Relaxed structures from a DFT study of Ga on Hf's site near the interface of amorphous HfO2 on amorphous InGaZn4O7

They can include metastable forms and reference structures, such as a clean host or a free molecule. Learned potentials proposed many of the starting structures, and made any amorphous part.

A periodic cell (Ga23Hf79In22O314Zn88, charge +1), relaxed in HSE06:
526
Lattice="11 11 0 -11 11 0 0 0 26.5684" pbc="T T T"
O -6.598 8.646 0.092
O 4.37 8.633 0.205
O -0.009 7.148 0.504
O -0.064 18.126 0.531
O 2.962 6.521 0.638
O 2.956 17.501 0.644
O -4.188 8.982 0.846
O -1.252 9.514 0.776
In 1.458 13.523 0.848
In 1.469 2.513 0.856
O 6.754 8.991 0.943
O -1.281 20.516 0.861
Zn 0.22 10.771 1.026
Zn 0.169 21.799 1.042
Zn -3.636 7.11 1.064
Zn -3.658 18.121 1.091
O -4.814 5.561 1.311
O -4.835 16.563 1.293
Zn -8.135 8.399 1.374
Zn -5.082 12.805 1.382
Zn 5.891 12.829 1.448
O 1.311 4.482 1.463
Zn 2.85 8.373 1.482
O -9.128 9.986 1.49
In -2.98 10.527 1.493
O -5.833 10.992 1.469
O 5.152 11.014 1.548
O 1.303 15.492 1.457
In 7.99 10.526 1.551
O 1.845 9.952 1.651
Zn 4.42 17.017 1.933
O -0.135 1.59 2.025
Zn 4.418 6.048 1.954
O -0.122 12.586 1.985
Zn -0.808 7.923 2.139
Zn -7.662 11.081 2.159
Zn 3.314 11.081 2.219
O -3.158 12.435 2.233
Zn -0.828 18.93 2.172
O 7.814 12.45 2.258
Zn -5.423 9.189 2.417
Zn 5.545 9.157 2.542
O -8.374 12.873 2.48
O 2.621 12.893 2.479
O -5.592 14.221 2.572
O 5.383 14.272 2.605
O -2.108 4.123 2.695
Zn -4.085 4.393 2.712
O -2.547 7.24 2.747
Ga -1.688 13.368 2.732
O -2.107 15.126 2.672
Zn -4.09 15.38 2.68
Ga -1.699 2.363 2.766
O -6.718 7.845 2.795
O -2.567 18.248 2.775
O 4.251 7.811 2.904
Zn 1.483 5.173 3.214
Zn 1.48 16.189 3.215
O -3.927 9.969 3.526
O 3.465 5.424 3.61
O 0.117 6.503 3.649
O 7.067 9.975 3.584
O 3.457 16.478 3.621
Zn 0.988 1.852 3.726
Zn 0.987 12.853 3.723
In -7.254 14.216 3.723
O 0.113 17.504 3.665
In 3.729 14.238 3.754
O -0.742 9.166 3.889
O -0.717 20.163 3.926
O -7.005 10.569 4.001
In -1.948 5.706 4.119
O 3.995 10.58 4.053
In -1.96 16.699 4.118
O 1.732 3.535 4.438
Zn -2.794 8.643 4.354
Zn 8.224 8.657 4.408
Zn -5.205 11.211 4.383
Zn 5.791 11.234 4.414
O 1.727 14.547 4.442
O -1.049 1.873 4.501
O -1.031 12.878 4.467
Ga 3.725 18.155 4.476
O -3.907 4.886 4.637
Ga 3.639 7.053 4.598
O 2.19 8.337 4.609
O -3.918 15.876 4.609
O 2.22 19.335 4.622
Zn -0.87 10.937 4.692
Zn 10.143 10.935 4.726
Ga 0.396 7.951 4.761
Ga 0.422 18.935 4.786
O -5.987 13.072 5.033
O 5.012 13.087 5.05
O -9.715 11.312 5.106
O 1.27 11.3 5.109
Ga -8.253 10.043 5.175
Ga 2.728 10.021 5.187
Zn -4.645 14.367 5.486
Zn 6.358 14.379 5.508
O -2.718 7.198 5.649
O -5.935 7.414 5.683
O 5.047 7.385 5.726
O -2.726 18.182 5.668
Zn 1.043 4.673 5.92
O -0.959 4.959 5.86
O -0.986 15.936 5.858
Zn 1.005 15.64 5.95
Zn -1.441 3.06 6.095
Zn -4.478 6.152 6.094
O 8.91 10.434 6.13
O -2.073 10.461 6.122
Zn -1.449 14.039 6.081
Zn -4.475 17.141 6.075
O 2.369 6.069 6.299
O -4.967 10.86 6.373
O 6.012 10.86 6.404
O 2.252 17.003 6.46
O 0.069 7.93 6.564
O 0.05 18.919 6.577
Ga 1.19 1.345 6.666
Ga 1.178 12.316 6.678
O -3.236 13.426 6.744
Zn -5.645 9.004 6.764
Zn 5.371 8.987 6.762
Zn -6.331 12.296 6.765
Zn 4.66 12.317 6.781
O 7.763 13.428 6.753
O 0.447 2.981 6.931
O 3.292 9.489 6.898
O -7.647 9.588 6.88
O -5.632 15.513 6.896
O 5.348 15.517 6.914
Ga -3.309 11.52 6.955
Ga 7.689 11.518 6.954
O 0.423 13.945 6.955
In -1.544 6.561 7.314
Zn -0.827 9.559 7.347
In -1.54 17.542 7.324
O 2.848 12.114 7.426
O -8.148 12.169 7.436
Zn -0.823 20.553 7.367
Zn 3.713 5.291 7.496
Zn 1.989 7.637 7.548
Zn 3.679 16.257 7.525
O 0.153 0.258 7.733
Zn 1.89 18.53 7.661
O 0.157 11.241 7.767
O -3.381 5.535 7.993
O -3.356 16.513 8.003
O -4.675 8.34 8.369
O 6.364 8.337 8.367
In -4.411 14.651 8.421
In 6.571 14.658 8.44
Ga -8.335 10.444 8.467
Ga 2.661 10.428 8.483
O -5.743 13.015 8.501
O 5.235 13.018 8.524
Zn 0.637 3.88 8.726
O -0.338 5.565 8.741
O -1.622 8.382 8.734
O -3.286 11.258 8.764
O 7.708 11.257 8.762
Zn 0.634 14.857 8.754
O -0.346 16.537 8.765
O -1.598 19.377 8.762
O 1.485 20.045 8.849
O 2.604 4.139 8.91
O 3.508 6.873 8.872
O 1.487 9.031 8.873
O 3.492 17.858 8.923
O 2.597 15.105 8.96
Zn -7.676 13.344 9.199
Zn 3.319 13.323 9.25
Zn 4.651 8.332 9.449
Ga 0.25 0.899 9.463
Zn -6.392 8.344 9.476
Ga 0.272 11.887 9.493
In -4.284 6.443 9.621
O -6.805 10.246 9.604
O 4.218 10.228 9.585
Zn -5.259 11.528 9.618
Zn 5.771 11.502 9.581
In -4.237 17.437 9.623
O -0.298 2.572 9.826
In -3.321 9.33 9.789
In 7.722 9.33 9.806
O -8.953 11.738 9.847
O 2.073 11.728 9.862
O -0.249 13.554 9.911
O -5.638 15.889 10.036
O 5.348 15.872 10.06
In -0.093 8.892 10.256
In -0.057 19.916 10.297
O -0.851 10.832 10.43
O 10.119 10.845 10.397
Zn -2.747 12.361 10.449
O -3.625 14.122 10.414
O 7.356 14.111 10.417
In 3.316 5.485 10.455
Ga -0.75 5.894 10.472
Zn 8.246 12.349 10.453
In 3.296 16.458 10.494
Ga -0.727 16.883 10.504
O -2.595 6.097 10.888
O -4.964 7.965 10.865
O 6.076 7.961 10.858
O -2.573 17.089 10.924
O -6.935 13.1 11.036
O 0.475 7.11 11.111
O -4.091 10.983 11.101
O 6.904 10.964 11.1
O 4.049 13.076 11.091
O 0.521 18.099 11.073
Zn -5.429 14.348 11.361
Zn 5.557 14.322 11.386
O -2.109 8.83 11.471
In -7.69 10.976 11.532
In 3.394 10.966 11.521
O -2.078 19.837 11.505
Zn -2.599 4.253 11.655
O -0.599 4.542 11.73
Zn -2.575 15.238 11.677
Zn -0.24 2.618 11.783
O -0.574 15.519 11.768
O -9.417 9.786 11.941
O 1.663 9.776 11.917
Zn -0.212 13.582 11.876
O 2.284 4.623 12.088
O 3.717 6.886 12.092
Zn 2.059 7.914 12.145
O 2.282 15.536 12.13
O 3.687 17.863 12.12
Zn -1.674 10.585 12.22
Zn 9.393 10.601 12.239
Zn 2.037 18.935 12.18
O -1.922 12.589 12.327
O 9.073 12.594 12.308
Zn -8.249 13.686 12.394
Ga 5.174 7.944 12.532
Zn 2.742 13.615 12.517
Zn -2.73 7.358 12.552
Ga -5.858 7.937 12.565
O -6.316 9.72 12.56
O 4.711 9.714 12.589
Zn -2.726 18.369 12.58
Zn -4.687 10.812 12.937
O 1.035 1.825 12.968
Zn 6.345 10.787 12.954
Zn 0.533 5.483 13.075
Zn 0.559 16.421 13.122
O 0.977 12.741 13.197
O -5.849 15.018 13.168
O 5.112 14.996 13.19
O -4.496 7.013 13.437
O -7.222 11.944 13.446
O 6.486 7.042 13.481
Zn 1.034 10.743 13.531
O 3.739 11.927 13.478
O -2.842 4.1 13.58
Zn 3.481 5.122 13.626
O -2.813 15.096 13.608
Zn 3.481 16.127 13.615
Zn -9.99 10.858 13.687
O 1.379 7.19 13.808
O -4.426 12.625 13.826
O 6.53 12.62 13.793
O 1.355 18.122 13.795
O -1.454 6.656 13.888
O -0.818 9.984 13.851
Ga -2.695 13.271 13.922
Ga 8.261 13.267 13.883
O -1.467 17.632 13.902
O -0.828 20.973 13.885
Zn -4.543 5.061 14.033
Zn -4.525 16.075 14.033
Zn -0.293 8.136 14.348
O -3.859 9.61 14.251
O 7.125 9.6 14.299
Zn -0.297 19.118 14.336
O 2.959 3.206 14.389
O 2.917 14.151 14.507
O -0.063 4.279 14.631
Zn -6.948 10.287 14.612
O -6.512 8.246 14.732
Zn 4.008 10.309 14.689
Hf 4.815 13.25 14.718
Hf -6.179 13.262 14.683
O -0.04 15.242 14.71
O 4.416 8.307 14.812
O -8.837 9.748 14.895
Hf 1.136 2.695 14.974
O 2.038 9.918 15.016
Hf 1.109 13.673 15.145
O -1.597 12.533 15.221
O 9.307 12.529 15.196
Hf -1.729 5.235 15.35
Hf -2.298 10.373 15.328
O 3.082 5.798 15.445
Hf 8.7 10.346 15.369
Hf -1.736 16.236 15.373
O 3.134 16.809 15.402
Hf 2.545 18.75 15.422
Hf 2.55 7.731 15.458
Hf -4.544 7.854 15.509
O -3.726 5.919 15.636
Hf 6.467 7.864 15.571
O -10.045 11.866 15.592
O -3.739 16.898 15.65
O -6.253 11.726 16.034
O -5.892 14.81 16.029
O 5.165 14.814 16.021
O -2.57 8.388 16.059
O 4.712 11.741 16.08
O -2.565 19.348 16.088
O -2.798 3.751 16.242
O 0.607 8.027 16.204
O 0.613 18.993 16.161
O -2.79 14.735 16.281
O -3.502 11.522 16.487
O 7.476 11.514 16.491
O 1.105 12.181 16.529
O -0.794 10.047 16.57
O -0.813 21.018 16.638
O 1.833 3.317 16.789
Hf -9.741 10.291 16.863
O 1.841 14.534 16.868
O -5.66 6.581 17
O -5.138 9.128 16.985
O 5.826 9.152 17.04
Hf 1.22 10.173 16.976
Hf 3.384 4.642 17.128
O -1.185 6.05 17.121
O 5.378 6.636 17.051
Hf 3.45 15.737 17.103
O -1.181 17.023 17.138
O -8.131 8.785 17.204
O 2.847 8.794 17.245
Hf -2.314 13.032 17.316
Hf 8.715 13.037 17.259
Hf -4.38 4.725 17.39
Hf -1.055 8.059 17.41
Hf -4.396 15.744 17.418
Hf -0.958 19.045 17.451
Hf -5.171 11.106 17.654
Hf 5.839 11.127 17.711
O -0.742 3.525 18.077
O -9.053 11.689 18.063
O -0.69 14.499 18.126
Hf -6.538 7.959 18.181
Hf 4.478 8.021 18.24
O -0.796 1.053 18.272
O 2.953 6.235 18.296
O -0.85 12.028 18.347
O 2.974 17.252 18.329
Hf 0.907 13.301 18.412
O -3.747 13.941 18.398
O 7.307 13.967 18.375
Hf 0.923 2.306 18.493
O -6.12 15.28 18.495
O 4.904 15.281 18.5
O 0.15 9.357 18.642
O 1.998 11.269 18.693
O 0.246 20.399 18.667
O -3.314 5.872 18.758
O 8.652 8.683 18.824
O -3.298 16.833 18.759
O -2.367 8.693 18.869
O -3.456 11.427 18.936
O 7.6 11.409 18.914
O -6.232 9.891 18.959
O 4.784 9.957 19.065
O 2.342 3.804 19.176
Hf -1.466 5.06 19.212
O -5.926 12.497 19.193
O 5.159 12.56 19.153
Hf -1.426 16.139 19.212
O 2.33 14.743 19.271
O 0.295 17.846 19.341
O 0.343 6.907 19.427
Hf 9.407 10.584 19.541
Hf -1.665 10.604 19.578
O -5.392 7.412 19.82
O 5.65 7.463 19.848
O 2.207 10.516 19.907
Hf 1.899 5.671 20.059
Hf -6.813 14.226 20.087
Hf 4.205 14.192 20.065
Hf 1.86 16.651 20.09
Hf -3.365 7.644 20.261
Hf 7.678 7.74 20.306
Hf 0.991 8.674 20.332
Hf 7.235 13.008 20.326
O -2.341 3.654 20.438
Hf -3.773 13.034 20.386
O -2.311 14.655 20.411
Hf 1.073 19.755 20.366
O 0.686 2.005 20.506
O 2.791 7.67 20.53
O -8.581 10.289 20.528
Hf -6.638 10.973 20.547
Ga 4.52 11.053 20.514
O 0.684 12.984 20.456
O 2.752 18.563 20.625
O -0.024 4.666 20.7
O -0.026 15.678 20.733
O 9.022 12.115 20.833
O -1.996 6.404 20.911
O -1.994 12.132 20.883
O -2.002 17.428 20.935
O -0.122 10.334 21.006
O 3.43 12.493 21.105
O 5.898 14.421 21.114
O -5.115 14.462 21.101
O -0.052 21.372 21.067
O 3.561 4.999 21.156
O 8.558 9.439 21.161
O -7.653 12.655 21.198
O 3.587 16.009 21.182
O -2.656 9.513 21.253
O 6.186 11.515 21.339
O -4.819 11.5 21.391
Hf -0.888 13.743 21.51
Hf -0.927 2.712 21.552
Hf -6.316 7.377 21.662
Hf 4.681 7.574 21.651
Hf -9.406 11.673 21.827
Hf 1.646 11.687 21.756
O -6.279 9.439 21.875
O 4.534 9.612 21.868
O -0.101 8.011 22.045
O -4.285 7.972 22.131
O -0.015 19.014 22.063
O 6.666 8.226 22.165
O 1.407 6.02 22.262
O 1.406 16.955 22.318
Hf -0.753 5.877 22.427
Hf -0.768 16.909 22.471
O 5.825 6.019 22.554
O -3.253 13.544 22.641
O -5.264 5.888 22.656
O 1.784 9.727 22.676
Hf -4.411 10.03 22.702
O 7.815 13.495 22.673
Hf -1.154 9.887 22.769
Hf 9.806 9.868 22.783
Hf 6.31 10.212 22.831
O -0.138 1.201 22.919
O -0.06 12.168 22.892
O 1.784 3.387 23.035
O -9.244 9.74 23.01
O 1.775 14.284 22.954
Hf 6.553 15.072 22.963
Hf -4.456 15.157 22.955
Hf 3.011 4.812 23.133
Hf 2.981 15.728 23.128
O -0.694 3.94 23.169
O -0.692 14.938 23.165
O 3.536 7.219 23.287
O -2.719 5.499 23.41
Hf 1.506 7.779 23.413
O -2.716 16.528 23.446
O 3.56 18.264 23.359
O -2.718 10.917 23.519
O 8.173 10.855 23.497
Hf 1.54 18.743 23.46
O 4.633 14.51 23.648
O -6.357 14.579 23.635
O 2.447 12.004 23.694
O -2.155 19.263 23.747
O -2.204 8.339 23.793
O -8.683 12.058 23.783
Hf 7.095 7.152 24.036
Hf -3.886 7.082 24.079
O -5.28 11.602 24.188
O 5.667 11.624 24.24
O -0.035 6.737 24.43
Hf 0.588 2.501 24.469
O -4.956 8.894 24.469
O 5.859 8.872 24.541
O -0.048 9.556 24.531
Hf 0.538 13.502 24.453
O -0.039 17.727 24.465
Hf -3.271 12.547 24.593
Hf 7.799 12.516 24.636
O -0.206 20.666 24.665
Hf -6.951 12.939 24.819
Zn -1.84 4.157 24.874
O 2.478 5.74 24.88
Hf 1.892 10.502 24.874
Hf 4.053 12.944 24.876
O -3.799 14.617 24.942
Zn -1.859 15.156 24.872
O 2.473 16.672 24.874
Hf -9.151 10.454 24.987
O -1.455 13.1 25.022
O 7.206 14.576 24.961
O -1.433 2.094 25.078
O 5.596 6.131 25.188
O 2.278 8.521 25.152
O -5.386 6.144 25.261
O 2.142 19.422 25.287
Hf 3.936 7.231 25.442
Hf -7.086 7.175 25.457
O 2.416 2.921 25.631
Hf -1.133 8.108 25.588
O 2.367 13.893 25.596
Hf -1.144 19.12 25.612
O -0.004 4.124 25.719
O -7.329 11.063 25.709
O -0.02 15.118 25.722
O 3.636 11.073 25.785
O -2.76 6.974 25.876
O -2.846 18.098 25.88
O 0.823 0.892 26.045
Hf -5.44 10.217 26.01
O 0.827 11.838 25.982
Hf 5.51 10.194 26.143
Zn -5.091 15.435 26.223
O -3.719 11.41 26.26
O 7.273 11.366 26.274
O -5.859 13.615 26.325
Zn 5.944 15.423 26.251
Hf 1.117 5.642 26.4
O 5.118 13.637 26.389
Hf 1.087 16.656 26.392
